Calculations on the initial uptake of SiCl4 with no inhibitor on Cl-terminated Si(100)-(2×1) (one Cl per dimer atom) vs. a-SiO2 (4.1 OH/nm²) (P_prec = 10 Pa) with transition-state theory on r2SCAN+rVV10 (no better than guessing on published processes) (remark: this method missed its lab check on sticking probabilities; first steps on ideal surfaces, not a film's selectivity; one patch of a glass that a learned potential made; the limits are for a further step that takes 1 s or no time; the reference surface relaxed to a lower form; the slab has a lower form; this approach missed its lab check on selectivity) yield a lower bound on log10 of the uptake rate on chlorine-terminated silicon relative to SiO2 at 500 °C of -21.5, a lower bound on log10 of the uptake rate on chlorine-terminated silicon relative to SiO2 at 600 °C of -20.5, an upper bound on log10 of the ratio of the uptake rate on Cl-terminated Si to that on SiO2 at 500 °C of -19.3 and an upper bound on log10 of the ratio of the uptake rate on Cl-terminated Si to that on SiO2 at 600 °C of -16.9.